First-principles data

The (100) surface plane of Cd2Hg3Se2Te3 in Imm2 (film 9.0 angstroms in thickness) was studied in PBE (remark: doubtful: it includes the strain energy of another functional's geometry), where its E_surf equals 0.12 J/m². Within MACE-MPA-0 (machine-learned potential), the (100) surface plane of Co2NiSi6 in Immm (film 7.6 angstroms in thickness) is found to have an E_surf of 1.48 J/m².